At the optB86b-vdW level, a (100) slab of AlCuCa (I4/mmm, tetragonal) (6.5 Å film) (remark: doubtful: it includes the strain energy of another functional's geometry) shows an E_surf of 1.03 J/m^2. At the optB88-vdW level, a (110) slab of ordered Hf0.2Zr0.8Zn (P4/mmm, tetragonal) (4.6 Å film) (remark: doubtful: it includes the strain energy of another functional's geometry) shows an E_surf of 1.80 J/m^2. At the PBEsol level, a (110) slab of NiMg5 (P4/mmm, tetragonal) (8.8 Å film) shows an E_surf of 0.93 J/m^2. According to LDA, a (11-20) slab of Hf4GePN2 (P-6m2, hexagonal) (8.2 Å film) (remark: doubtful: it includes the strain energy of another functional's geometry) has an E_surf of 2.19 J/m^2. At the r2SCAN level, a (001) slab of Sn2PdLa8 (C2/m, monoclinic) (12.9 Å film) shows an E_surf of 0.93 J/m^2. At the HSE06 level, the (100) surface of Nb8Ni (I4/mmm) (19.1 Å film) (remark: doubtful: it includes the strain energy of another functional's geometry) shows an E_surf of 2.68 J/m^2. According to r²SCAN+SOC, a (11-20) slab of Y3C (R-3m, rhombohedral) (5.3 Å film) has an E_surf of 1.27 J/m^2. At the SCAN+rVV10 level, a (100) slab of PtCa2O4 (Pbam, orthorhombic) (5.7 Å film) (remark: doubtful: it includes the strain energy of another functional's geometry) shows an E_surf of 2.17 J/m^2.